Q: What does ωB97M-V//ωB97X-D3(BJ) give for gaseous TiF(OH)2 (name: fluorodihydroxotitanium)?
A: The contribution of titanium 3d atomic orbitals to the molecular orbital holding the excess electron in the relaxed anion is 63 %, the contribution of titanium 4s atomic orbitals to the molecular orbital holding the excess electron in the relaxed anion is 31 % and the root-mean-square (RMS) radius of the orbital occupied by the extra electron in the geometry-optimized anion is 1.7 angstrom.

Q: What does r²SCAN give for an α-In$_2$Se$_3$-type Ga$_2$S$_3$ monolayer (at +1% biaxial strain, in a form that is polar, but stacked as AbBaC, on the polar form's lattice) (remark: not checked against measurements)?
A: The total energy minus that of the polar structure is 4.19 meV per 5-atom cell.

Task: estimate the PBEsol on r²SCAN geometries result for the (111) CTB in AlTi [P4/mmm, #123] (remark: not checked against measurements).
Answer: planar fault energy 70.8 mJ/m²

Task: estimate the detailed balance with unit sticking on rev-vdW-DF2 result for SiH$_3$F adsorbed on the Ir(211) surface (remark: this method missed its lab check on binding energies; some starts fell apart, so it may be short-lived).
Answer: log₁₀ of the desorption rate coefficient in s⁻¹ at 200 °C 11.7, log₁₀ of the desorption rate coefficient in s⁻¹ at 300 °C 12.1 and log₁₀ of the desorption rate coefficient in s⁻¹ at 400 °C 12.4

Task: estimate the r²SCAN + defect scattering theory result for V on Al's site in Al3V [I4/mmm] (the 4d Al site, D022 structure) (remark: not checked against measurements; only the initial slope, as a whole at.% may add far less; may not be converged with the cell's size; it's magnetic in only some functionals).
Answer: average residual resistivity per at.% over crystal directions, dilute limit 207 μΩ cm per at.%, a-axis residual resistivity per atomic percent in the dilute limit 212 μΩ cm per at.% and residual resistivity increase per at.% of defects along [001], dilute limit 197 μΩ cm per at.%

Task: estimate the r²SCAN + a Boltzmann size-effect model result for IrZr [Cmcm, #63] (single-crystalline, (011) top surface, in-plane current with I ⟂ [100], specularity parameter p = 0 at all surfaces) (remark: not checked against measurements; its bulk resistivity comes from a calculation that missed its lab check).
Answer: resistivity of a 5 nm wide square wire at 295 K 152 micro-ohm cm, resistivity of a 10 nm wide square wire at 295 K 97.4 micro-ohm cm and resistivity of a 20 nm wide square wire at 295 K 68.8 micro-ohm cm

Q: What does rev-vdW-DF2 give for H$_2$/β-Mo$_2$N(001) (mixed Mo/N termination) (remark: this method missed its lab check)?
A: The adsorption energy, with more negative values meaning stronger binding is -0.58 eV.

Q: What does r²SCAN give for F_O in amorphous In-Ga-Zn-O (In:Ga:Zn = 2:1:2) (charge -1, as a fluoride ion, with two electrons trapped near it, with F bonded to Zn at 2.11 Å, In at 2.13 Å, In at 2.31 Å) (remark: a learned potential made the glass; in a larger cell the conduction band may take its electrons)?
A: The harmonic frequency of the defect's highest localized mode with the host clamped is 388 cm⁻¹ and the Bader effective charge of that F is -0.80 e.

Task: estimate the a collision-limit estimate on ωB97M-V//PBE0-D3(BJ) result for the gas-phase reaction Sb(SMe)3 → Sb(SMe)2 + SMe (remark: not checked against measurements).
Answer: upper-bound log10 k(p→∞) at 200 °C, with k in s⁻¹ -7.4, upper-bound log10 k(p→∞) at 300 °C, with k in s⁻¹ -2.9 and upper-bound log10 k(p→∞) at 400 °C, with k in s⁻¹ 0.3

Task: estimate the transition-state theory on rev-vdW-DF2//r²SCAN+rVV10 result for the reaction O-AlMe(OiPr)* + O3 → O-Al(OiPr)(OOOMe)* (oxidant's insertion; following O-H* + AlMe2(OiPr) → O-AlMe(OiPr)* + CH4; the grafted Al is bonded to one O and one OH of the surface) on hydroxylated α-Al$_2$O$_3$ substrate, (0001) face, bridging OH site density 15.3 nm⁻² (surface cell area 1.37 nm²) (remark: not checked against measurements; a barrierless path may exist; a higher saddle may lie on the way; a lower path may exist; its electronic state is in doubt; one determinant describes ozone poorly; the saddle covers only a later part of the step; the saddle may be that of another motion).
Answer: log10 of the rate constant in s⁻¹ from the start of the path at 100 °C 11.2, log10 of the rate constant in s⁻¹ from the start of the path at 200 °C 11.5, log10 of the rate constant in s⁻¹ from the start of the path at 300 °C 11.6 and log10 of the rate constant in s⁻¹ from the start of the path at 400 °C 11.7

Q: What does DD-PBE0 on HSE06 geometries give for Mn on Si's site in 4H-SiC [P63mc] (4H polytype, charge -2, spin 5/2, on the hexagonal site of Si, about C3v symmetry, nucleus: C with 4 Si at 1.87 to 1.91 Å, 4.79 Å from the atom with the most spin, mean of 3 alike)?
A: The A$_{iso}$(¹³C) is 1.38 MHz, the anisotropic ¹³C HFC A$_{aniso}$ (A∥ = A$_{iso}$ + 2A_aniso) is 0.23 MHz and the spin-up minus spin-down electron count in the atom's Voronoi cell is 0.005 electrons.

Q: What does r²SCAN-D4//ωB97X-D3(BJ) give for the gas-phase dissociative ionization e⁻ + Nb(NEt2)3 → Nb(NEt2)2 + NEt2⁺ (rearranged) + 2 e⁻ (remark: not checked against measurements)?
A: The thermodynamic energy threshold E$_{thr}$ at 0 K is 8.26 eV.